DFT results

- tin-doped P6₃mc AlN with 1.39% substitution on the aluminum sublattice (6.7×10²⁰ dopant atoms/cm³), neutral dopants arranged periodically, fixed undoped r2SCAN cell, without spin-orbit interaction: LAK on r2SCAN geometries (remark: not checked against measurements; one dopant per cell can't show mixed charge states) free carriers per dopant in the host bands 0.00
- surface reaction AlH(CH3)2(a) → Al(CH3)2(a) + H(a) on the Al termination of Al3Ti(110) in the presence of 17.1 preadsorbed Al atoms per nm², 1.4 nm² surface supercell: harmonic transition-state theory on RPBE//rev-vdW-DF2 log10 of the forward rate constant in s⁻¹ at 200 °C 7.2, log10 of the forward rate constant in s⁻¹ at 300 °C 8.1, log10 of the forward rate constant in s⁻¹ at 400 °C 8.8, log₁₀(k_−1/s⁻¹), reverse step, per site with θ = 1 for each reacting adsorbate, T = 300 °C 10.7, base-10 logarithm of the reactive sticking coefficient at 300 °C -3.9
- substitutional Ta at the Al site of the Σ5 (310)[001] symmetric tilt grain boundary in CsCl-type IrAl, area per solute atom of 0.85 nm²: r2SCAN meta-GGA (remark: not checked against measurements) free-surface minus interface segregation energy per solute atom (Rice-Wang, negative = embrittling), with the most stable site on either fracture surface 0.00 eV, work of separation with solute minus that without, per area (solute at the most stable site of either fracture surface) 0.00 J/m², free-surface segregation energy ΔE_seg^FS in IrAl, relative to the solute on a substitutional bulk site, for the most stable site on either fracture surface (negative = segregation favored) -1.69 eV
- Ru2Al3 (I4/mmm), Os migration by the vacancy mechanism, on Ru's site, paired with a vacancy of Ru: PBEsol on r2SCAN geometries (remark: not checked against measurements) vacancy–solute binding energy, positive for attraction 0.02 eV
- MoP (P-6m2), free-standing 0.65 nm thick (11-20) film, 4 atomic layers, with 5.6 N atoms/nm² adsorbed in an ordered layer on the top face, 300 K, current along [0001]: PBEsol on rescaled r2SCAN geometries (remark: not checked against measurements; functionals differ widely on its moments) ballistic conductance per unit width 5.34 G₀/nm, ballistic conductance per unit cross-sectional area 0.644 ×10¹⁵ S/m², ballistic conductance per area normalized to the bulk value 0.849, electrical conductivity normalized to the bulk value for the same constant relaxation time 0.289, ratio of majority-spin to total ballistic conductance 44 %, ballistic conductance ratio G/G_clean (same crystallographic direction) 0.966
- low-density a-InGaZnO4 (ρ = 4.75 g/cm³), O atom (neighbours Zn at 1.88 Å (which has 3 O), Zn at 1.95 Å (4 O), In at 2.10 Å (3 O); 4.09 Å from the defect) at an O vacancy holding one H (charge 0; as H on metal; the missing O was bonded to 2 In and 1 Zn; nearest metals In at 2.1 Å, Zn at 2.2 Å, In at 2.4 Å, Ga at 3.1 Å and Ga at 3.8 Å): HSE06 on r2SCAN geometries (remark: a learned potential made the glass; it may ionize in a larger cell; this form is never the stable one in HSE06) s-orbital spin population in the atom's PAW sphere 0.011 electrons, α minus β p-electron population in the atom's PAW sphere 0.072 electrons
- C dangling bond on a C adatom above a subsurface second-layer C, back-bonded to three Si, near the interface of SiO2 with the polar (0001) and (000-1) faces of 4H-SiC, 0.5 Å into the amorphous SiO2 from interface 1, the Si face, (0001), of 4H-SiC against SiO2, total charge 0, reaction: C• + HF → C-F + H: HISS (remark: one path at one site in one model; the released atom ends up bonded, not free; an end point may not be fully relaxed; the path dips below its start; not checked against measurements) energy difference between final and initial states, E_f − Ei -0.58 eV
- MgZnO2 (space group 26, Pmc2₁) with an In concentration of 6.6×10²⁰ cm⁻³ on Mg sites (3.12% of them), chemically ordered alloy, periodic neutral impurities, r2SCAN lattice of the undoped host, spin-orbit coupling neglected: TASK on r2SCAN geometries (remark: not checked against measurements) impurity potential seen by electrons 0.78 eV from EC at a crystal momentum transfer of 0.56 Å⁻¹ (rms matrix element × V_cell) 340 eV Å³
- densified amorphous SiO2, reaction Si-O + NH3 → Si-NH2 + H-O of one molecule with one Si-O bond, at one 1.65 Å bond picked for a low transition state, with the attacked Si bonded to 4 O, and the leaving O to 2 Si at an angle of 123° to the bond, at the transition state: r2SCAN+rVV10 (remark: the glass is a bond-switching model) atoms-in-molecules (AIM) charge on the Si undergoing attack 3.23 e, leaving O Bader charge -1.54 e, q_Bader(N of the molecule) -1.55 e, net Bader charge on the transferring H 0.61 e
- Co at the Σ3 (112)[1-10] symmetric tilt grain boundary in fcc Rh, substituting for Rh, 2.83 solute atoms per nm²: r2SCAN + Landauer transport (remark: this method missed its lab check on pure metals' clean boundaries; the functionals differ widely on the added resistance; what a magnetic solute adds depends strongly on the functional; may not be converged) impurity-induced excess boundary resistance (resistance × area) 0.063 fΩ m², ASR (area-specific resistance) 0.431 fΩ m², mean probability of electron backscattering at the interface 49.9 %, conductance per area from the Landauer formula 1.158 ×10¹⁵ S/m²
- amorphous indium-zinc oxide (1:3 In:Zn), Zn atom (bonded to 4 O; to 5 O without the defect; 2.66 Å from the defect) at interstitial H (charge +1; as a hydroxyl; nearest metals Zn at 2.4 Å, Zn at 2.5 Å, Zn at 2.7 Å, In at 2.8 Å and Zn at 3.0 Å): HSE06 on r2SCAN geometries (remark: such values missed their lab check; a learned potential made the glass) QCC C_Q for Zn-67 30.2 MHz
- amorphous indium-zinc oxide (2:1 In:Zn), O atom (bonded to 2 In and 2 Zn; 3.95 Å from the defect) at an O vacancy holding one H (charge -1; as H on metal; the missing O was bonded to 3 In and 1 Zn; nearest metals In at 1.8 Å, In at 2.3 Å, Zn at 2.7 Å, In at 3.7 Å and In at 3.8 Å): r2SCAN meta-GGA (remark: such values missed their lab check; a learned potential made the glass; it may ionize in a larger cell; metals trap two of the electrons, and in HSE06 such forms are almost never as stable as charge +1; the sign means little, as η is near 1) ¹⁷O NMR quadrupolar coupling parameter C_Q -0.83 MHz, EFG tensor asymmetry 1